formula & system & theory & remark & result \\
\hline
Si(110):F with one F per top Si & etch step (*Si)SiF3 + Cl(g) → *Si• + SiClF3(g) (Cl• breaking the last Si-Si back bond; once the site has reacted with 2 F2), 1.25 nm² surface cell & r²SCAN+rVV10 & this method missed its lab check on barriers; a barrierless path may exist; semilocal DFT tends to lower or remove radicals' barriers; without the halogen atom's spin-orbit coupling & transition-state energy (relative to the separated reactants) 0.07 eV \\
methylated silica glass (SiCOH) with equal numbers of methyl groups and Si atoms (simulation cell Si$_{22}$C$_{22}$O$_{33}$H$_{66}$) & reaction Si-O + H2S → Si-SH + H-O of one molecule with one Si-O bond, representative scissile bond of 1.62 Å, attacked Si center bearing 3 O and 1 C, departing O 2-fold coordinated by Si with a bond angle of 148° & r²SCAN on r²SCAN+rVV10 geometries & barely checked against measurements; the glass is a bond-switching model; probably about 0.2 eV too low, to judge by coupled cluster on molecules & transition-state energy (relative to the free gas and the empty glass) 1.99 eV; activation barrier (from the molecule's lowest state beside the bond) 2.14 eV \\
amorphous SiO$_2$ with one OH group per six Si atoms (Si$_{36}$O$_{75}$H$_6$ model) & reaction Si-O + CH3OH → Si-OCH3 + H-O of one molecule with one Si-O bond, scission of a representative 1.64 Å bond, with 4 O around the attacked silicon and 2 Si subtending 132° at the leaving oxygen & rev-vdW-DF2 on r²SCAN+rVV10 geometries & barely checked against measurements; the glass is a bond-switching model; probably about 0.2 eV too low, to judge by coupled cluster on molecules; leaves out any barrier to the bond's final parting; includes a lasting rearrangement of the glass & transition-state energy (relative to the free gas and the empty glass) 1.70 eV \\
a-C:H network whose H atomic fraction is 36% (represented by C$_{96}$H$_{54}$) & reaction C=C + NH3 → C(NH2)-CH of one molecule with one C=C bond, mean from a sample of 3 typical bonds & rev-vdW-DF2 on r²SCAN+rVV10 geometries & barely checked against measurements; the glass is a bond-switching model; probably about 0.2 eV too low, to judge by coupled cluster on molecules & transition-state energy (relative to the free gas and the empty glass) 3.16 eV; activation barrier (from the molecule's lowest state beside the bond) 3.18 eV \\
ZnSnO$_3$ in the amorphous state & reaction Zn-O + NH3 → Zn-NH2 + H-O of one molecule with one Zn-O bond, mean from a sample of 3 typical bonds & PBE0-D3(BJ) on r²SCAN+rVV10 geometries & barely checked against measurements; a learned potential made the glass; probably about 0.2 eV too low, to judge by coupled cluster on molecules; the search is unsure in glasses with a metal; at some sites it includes a lasting rearrangement of the glass; at some sites the energy may include a settling of the glass & transition-state energy (relative to the free gas and the empty glass) 1.70 eV \\
GeSe$_2$ in the amorphous state & reaction Se-Se + CH3OH → Se-OCH3 + H-Se of one molecule with one Se-Se bond, at one 2.31 Å bond picked for a low product, with the attacked Se bonded to 1 Se and 1 Ge, and the leaving Se to 1 Se and 1 Ge at an angle of 108° to the bond & PBE0-D3(BJ) on r²SCAN+rVV10 geometries & barely checked against measurements; a learned potential made the glass; probably about 0.2 eV too low, to judge by coupled cluster on molecules; the highest of 2 saddles & transition-state energy (relative to the free gas and the empty glass) 2.30 eV; activation barrier (from the molecule's lowest state beside the bond) 2.77 eV \\
GeS$_2$ in the amorphous state & reaction S-S + H2O → S-OH + H-S of one molecule with one S-S bond, lowest obtained in a survey of bonds of the same type & r²SCAN+rVV10 & barely checked against measurements; a learned potential made the glass; probably about 0.2 eV too low, to judge by coupled cluster on molecules & transition-state energy (relative to the free gas and the empty glass) 1.65 eV \\
Si$_{32}$P$_4$O$_{74}$ supercell representing PSG with Si/P = 8 & reaction Si-O + CH3OH → Si-OCH3 + H-O of one molecule with one Si-O bond, scission of a representative 1.61 Å bond, with 4 O around the attacked silicon and 2 Si subtending 132° at the leaving oxygen & rev-vdW-DF2 on r²SCAN+rVV10 geometries & barely checked against measurements; the glass is a bond-switching model; probably about 0.2 eV too low, to judge by coupled cluster on molecules & transition-state energy (relative to the free gas and the empty glass) 1.77 eV; activation barrier (from the molecule's lowest state beside the bond) 2.29 eV \\
TeO$_2$ in the amorphous state & reaction Te-O + H2O → Te-OH + H-O of one molecule with one Te-O bond, scission of a representative 2.13 Å bond, with 4 O around the attacked tellurium and 2 Te subtending 132° at the leaving oxygen & r²SCAN+rVV10 & barely checked against measurements; a learned potential made the glass; probably about 0.2 eV too low, to judge by coupled cluster on molecules & transition-state energy (relative to the free gas and the empty glass) 1.03 eV \\
HfSiO$_4$ in the amorphous state & reaction Si-O + HCl → Si-Cl + H-O of one molecule with one Si-O bond, mean from a sample of 2 typical bonds & r²SCAN on r²SCAN+rVV10 geometries & barely checked against measurements; a learned potential made the glass; probably about 0.2 eV too low, to judge by coupled cluster on molecules; the search is unsure in glasses with a metal; many such bonds gave no path; the molecule may have easier ways to react; at some sites the attacked bond doesn't fully break & transition-state energy (relative to the free gas and the empty glass) 2.58 eV \\
single-silanol-terminated (101) surface of α-cristobalite SiO$_2$ with a hydroxyl density of 4.9 nm⁻² & etch step (*NH)SiF(CH3)2 + HF(g) + NH3(g) → *NH2 + NH3(g) + SiF2(CH3)2(g) (HF breaking the last Si-N back bond, with NH3 as the proton's relay), 1.63 nm² surface cell & HSE06-D3(BJ)//r²SCAN+rVV10 & r2SCAN+rVV10 missed its lab check on barriers; a higher saddle may lie on the way & transition-state energy (relative to the separated reactants) -0.86 eV; reverse barrier (from the adsorbed products) 0.32 eV \\
hydrogenated amorphous silicon carbide (a-SiC:H, 42 at.% H, Si$_{40}$C$_{44}$H$_{60}$ cell) & reaction Si-CH3 + H2S → Si-SH + CH4 of one molecule with one Si-CH3 bond, one 1.87 Å Si–C bond chosen for a low transition state, attacked Si bonded to 1 H and 3 C, leaving C bonded to 3 H and 1 Si at 107°, 112° and 114° to the bond & PBE0-D3(BJ) on r²SCAN+rVV10 geometries & barely checked against measurements; the glass is a bond-switching model; probably about 0.2 eV too low, to judge by coupled cluster on molecules & transition-state energy (relative to the free gas and the empty glass) 1.83 eV; activation barrier (from the molecule's lowest state beside the bond) 1.98 eV \\
organosilica glass (SiCOH) with Si:CH3 = 3:1 (model composition Si$_{30}$C$_{10}$O$_{55}$H$_{30}$) & reaction Si-CH3 + HBr → Si-Br + CH4 of one molecule with one Si-CH3 bond, site selected as typical, Si–C distance 1.83 Å, first shell of 3 O and 1 C for the attacked Si, 3 H and 1 Si for the leaving C, Si–C–neighbor angles 110°, 110°, 112° & rev-vdW-DF2 on r²SCAN+rVV10 geometries & barely checked against measurements; the glass is a bond-switching model; probably about 0.2 eV too low, to judge by coupled cluster on molecules & transition-state energy (relative to the free gas and the empty glass) 1.68 eV; activation barrier (from the molecule's lowest state beside the bond) 1.57 eV \\
GeSe in the amorphous state & reaction Ge-Se + CH3OH → Ge-OCH3 + H-Se of one molecule with one Ge-Se bond, at one 2.41 Å bond picked for a low transition state and for a low product, with the attacked Ge bonded to 1 Se and 3 Ge, and the leaving Se to 2 Ge at an angle of 113° to the bond & r²SCAN on r²SCAN+rVV10 geometries & barely checked against measurements; a learned potential made the glass; probably about 0.2 eV too low, to judge by coupled cluster on molecules; the attacked bond doesn't fully break & transition-state energy (relative to the free gas and the empty glass) 1.26 eV; activation barrier (from the molecule's lowest state beside the bond) 1.65 eV \\
AlN(0001)-2×2, N adatom structure, H-covered & reaction H(g) + H* → H2(g) (abstraction by a radical) at a surface N adatom, 1.00 nm² surface cell & ωB97M-V//r²SCAN+rVV10 & r2SCAN+rVV10 missed its lab check on barriers & transition-state energy (relative to the separated reactants) 0.75 eV; reverse barrier (from the adsorbed products) 0.17 eV \\
Al$_2$SiO$_5$ in the amorphous state & reaction Al-O + H2 → Al-H + H-O of one molecule with one Al-O bond, breaking one 1.92 Å bond, chosen for its low saddle-point energy, between an attacked Al with 5 O ligands and a leaving O linking 3 Al at 124° and 127° to the bond & rev-vdW-DF2 on r²SCAN+rVV10 geometries & barely checked against measurements; a learned potential made the glass; probably about 0.2 eV too low, to judge by coupled cluster on molecules; the search is unsure in glasses with a metal & transition-state energy (relative to the free gas and the empty glass) 0.79 eV; activation barrier (from the molecule's lowest state beside the bond) 0.96 eV \\
amorphous hydrogenated silicon with 10 at.% hydrogen content (simulated as H$_{12}$Si$_{108}$) & reaction Si-Si + H2S → Si-SH + H-Si of one molecule with one Si-Si bond, attack on Si bonded to 4 Si at one representative 2.36 Å bond, displacing Si bonded to 4 Si at 88°, 102° and 111° to the breaking bond & r²SCAN+rVV10 & barely checked against measurements; a learned potential made the glass; other bonds change too; some cells of the glass have a lower form; probably about 0.2 eV too low, to judge by coupled cluster on molecules & transition-state energy (relative to the free gas and the empty glass) 2.80 eV \\
silicon-rich hydrogenated amorphous silicon nitride (SiN:H) with 13% H (modelled as Si52N56H16) & reaction Si-H + NH3 → Si-NH2 + H2 of one molecule with one Si-H bond, at one 1.49 Å bond picked for a low product, with the attacked Si bonded to 1 H, 2 N and 1 Si, and the leaving H to 1 Si & r²SCAN on r²SCAN+rVV10 geometries & barely checked against measurements; the glass is a bond-switching model; probably about 0.2 eV too low, to judge by coupled cluster on molecules & transition-state energy (relative to the free gas and the empty glass) 1.00 eV; activation barrier (from the molecule's lowest state beside the bond) 1.21 eV \\
amorphous Hf2Si2O5N2 & reaction Si-N + HCl → Si-Cl + H-N of one molecule with one Si-N bond, at one 1.75 Å bond picked for a low transition state, with the attacked Si bonded to 2 O and 2 N, and the leaving N to 3 Si at angles of 110° and 120° to the bond & PBE0-D3(BJ) on r²SCAN+rVV10 geometries & barely checked against measurements; a learned potential made the glass; other bonds change too; probably about 0.2 eV too low, to judge by coupled cluster on molecules; the search is unsure in glasses with a metal; the attacked bond doesn't fully break; a higher saddle may lie on the way & transition-state energy (relative to the free gas and the empty glass) 1.34 eV \\
Si$_2$N$_2$O in the amorphous state & reaction Si-N + CH3OH → Si-OCH3 + H-N of one molecule with one Si-N bond, one 1.72 Å bond picked for low TS energy and forming Si–N–Si angles of 87° and 122°, with 1 O and 3 N on the attacked Si and 3 Si on the leaving N & r²SCAN+rVV10 & barely checked against measurements; a learned potential made the glass; probably about 0.2 eV too low, to judge by coupled cluster on molecules; the attacked bond doesn't fully break & transition-state energy (relative to the free gas and the empty glass) 0.90 eV; activation barrier (from the molecule's lowest state beside the bond) 1.05 eV \\
amorphous silicon oxycarbide with 9% C and no H (modelled as Si42C10O64) & reaction Si-C + CH3OH → Si-OCH3 + H-C of one molecule with one Si-C bond, at one 1.95 Å bond picked as typical, with the attacked Si bonded to 2 O and 2 C, and the leaving C to 4 Si at angles of 96°, 103° and 127° to the bond & r²SCAN on r²SCAN+rVV10 geometries & barely checked against measurements; the glass is a bond-switching model; probably about 0.2 eV too low, to judge by coupled cluster on molecules & transition-state energy (relative to the free gas and the empty glass) 2.23 eV; activation barrier (from the molecule's lowest state beside the bond) 2.50 eV \\
Nb$_2$O$_5$ in the amorphous state & reaction Nb-O + H2 → Nb-H + H-O of one molecule with one Nb-O bond, lowest obtained in a survey of bonds of the same type & r²SCAN on r²SCAN+rVV10 geometries & barely checked against measurements; a learned potential made the glass; probably about 0.2 eV too low, to judge by coupled cluster on molecules; the search is unsure in glasses with a metal; reducing the cations instead may be far more favourable; the attacked bond doesn't fully break & transition-state energy (relative to the free gas and the empty glass) 0.77 eV \\
Zr$_2$Al$_2$O$_7$ in the amorphous state & reaction Al-O + H2 → Al-H + H-O of one molecule with one Al-O bond, mean from a sample of 3 typical bonds & rev-vdW-DF2 on r²SCAN+rVV10 geometries & barely checked against measurements; a learned potential made the glass; probably about 0.2 eV too low, to judge by coupled cluster on molecules; the search is unsure in glasses with a metal; many such bonds gave no path; at some sites the attacked bond doesn't fully break; at some sites a higher saddle may lie on the way & transition-state energy (relative to the free gas and the empty glass) 2.17 eV \\
HfO$_2$ in the amorphous state & reaction Hf-O + H2S → Hf-SH + H-O of one molecule with one Hf-O bond, for one representative 2.01 Å Hf–O bond, attacked Hf coordinated by 5 O, leaving O by 3 Hf, at 104° and 137° to the breaking bond & rev-vdW-DF2 on r²SCAN+rVV10 geometries & barely checked against measurements; a learned potential made the glass; other bonds change too; probably about 0.2 eV too low, to judge by coupled cluster on molecules; the search is unsure in glasses with a metal; the attacked bond doesn't fully break & transition-state energy (relative to the free gas and the empty glass) 4.74 eV; activation barrier (from the molecule's lowest state beside the bond) 0.14 eV \\
hydroxylated α-Al2O3(0001), with 15.3 bridging OH per nm² & reaction O-H* + NbF5 → O-NbF4* + HF (first ligand exchange), 1.37 nm² cell & rev-vdW-DF2//r²SCAN+rVV10 & r2SCAN+rVV10 missed its lab check on barriers & transition-state energy (relative to the separated reactants) -0.93 eV; reverse barrier (from the adsorbed products) 1.02 eV; overall barrier (largest rise from any state to a later one, desorption included) 0.79 eV \\
LaAlO$_3$ in the amorphous state & reaction Al-O + H2 → Al-H + H-O of one molecule with one Al-O bond, one typical bond, r(Al–O) = 1.78 Å, CN(attacked Al) = 4 O, CN(leaving O) = 2 Al + 1 La, θ at O = 114°, 122° relative to the bond & r²SCAN+rVV10 & barely checked against measurements; a learned potential made the glass; other bonds change too; probably about 0.2 eV too low, to judge by coupled cluster on molecules; the search is unsure in glasses with a metal & transition-state energy (relative to the free gas and the empty glass) 2.13 eV \\
amorphous CaMgSi2O6 & reaction Ca-O + H2 → Ca-H + H-O of one molecule with one Ca-O bond, mean over 3 typical bonds & rev-vdW-DF2 on r²SCAN+rVV10 geometries & barely checked against measurements; a learned potential made the glass; probably about 0.2 eV too low, to judge by coupled cluster on molecules; the search is unsure in glasses with a metal; many such bonds gave no path; at some sites the attacked bond doesn't fully break; at some sites it includes a lasting rearrangement of the glass & transition-state energy (relative to the free gas and the empty glass) 2.43 eV \\
La$_2$Hf$_2$O$_7$ in the amorphous state & reaction Hf-O + H2 → Hf-H + H-O of one molecule with one Hf-O bond, attack on Hf with 6 O ligands, at one bond of length 1.98 Å selected for a low TS, leaving O attached to 1 Hf and 2 La at 106° and 128° relative to the bond & PBE0-D3(BJ) on r²SCAN+rVV10 geometries & barely checked against measurements; a learned potential made the glass; other bonds change too; probably about 0.2 eV too low, to judge by coupled cluster on molecules; the search is unsure in glasses with a metal; the attacked bond doesn't fully break; the energy may include a settling of the glass & transition-state energy (relative to the free gas and the empty glass) 0.68 eV \\
porous methylated silica glass (SiCOH) containing two CH3 groups per three Si (modeled by Si$_{27}$C$_{18}$O$_{45}$H$_{54}$) & reaction Si-O + H2S → Si-SH + H-O of one molecule with one Si-O bond, lowest obtained in a survey of bonds of the same type & r²SCAN+rVV10 & barely checked against measurements; the glass is a bond-switching model; probably about 0.2 eV too low, to judge by coupled cluster on molecules & transition-state energy (relative to the free gas and the empty glass) 1.42 eV \\
WO$_3$ in the amorphous state & reaction W-O + HF → W-F + H-O of one molecule with one W-O bond, scission of a representative 1.94 Å bond, with 6 O around the attacked tungsten and 2 W subtending 121° at the leaving oxygen & r²SCAN+rVV10 & barely checked against measurements; a learned potential made the glass; its cells are open ones, with large voids; probably about 0.2 eV too low, to judge by coupled cluster on molecules; the search is unsure in glasses with a metal; the attacked bond doesn't fully break & transition-state energy (relative to the free gas and the empty glass) 0.62 eV; activation barrier (from the molecule's lowest state beside the bond) 0.97 eV \\
glassy SiO_x at x = 1.75 (Si$_{40}$O$_{70}$ structural model) & reaction Si-Si + HCl → Si-Cl + H-Si of one molecule with one Si-Si bond, attack on Si bonded to 3 O and 1 Si at one representative 2.29 Å bond, displacing Si bonded to 3 O and 1 Si at 108°, 109° and 111° to the breaking bond & PBE0-D3(BJ) on r²SCAN+rVV10 geometries & barely checked against measurements; the glass is a bond-switching model; other bonds change too; probably about 0.2 eV too low, to judge by coupled cluster on molecules & transition-state energy (relative to the free gas and the empty glass) 1.82 eV; activation barrier (from the molecule's lowest state beside the bond) 2.23 eV \\
SnO$_2$ in the amorphous state & reaction Sn-O + CH3OH → Sn-OCH3 + H-O of one molecule with one Sn-O bond, for cleavage of one 1.93 Å bond selected for a low transition-state energy, where the attacked Sn has 5 O neighbors and the departing O has 2 Sn neighbors, with an Sn–O–Sn angle of 141° & rev-vdW-DF2 on r²SCAN+rVV10 geometries & barely checked against measurements; a learned potential made the glass; other bonds change too; probably about 0.2 eV too low, to judge by coupled cluster on molecules; the search is unsure in glasses with a metal; the attacked bond doesn't fully break & transition-state energy (relative to the free gas and the empty glass) 2.00 eV; activation barrier (from the molecule's lowest state beside the bond) 0.58 eV \\